Computed values

At the DFT (PBEsol) level, L10 FePd (110) (7.6 Å film) shows a total magnetic moment per atom of 1.66 μB/atom.